compound & system & theory & remark & minimum H-Ni distance from the solute [Å] & minimum H-Al distance from the solute [Å] & Bader partial charge of the H impurity atom [e] & Hirshfeld spin moment of the H solute [μ_B] & Voronoi cell volume of the H solute [Å3] \\
\hline
interstitial H at the coincidence interface of NiAl(110) with two sheets of graphene & most stable site, one solute atom per 1.04 nm², matched at 9:20 surface cells, rotated by 30°, graphene strained by 0.8% and -1.2% & r2SCAN+rVV10 & an idealized interface, with no sites tried inside the graphene & 1.67 & 1.99 & -0.45 & 0.00 & 12.3 \\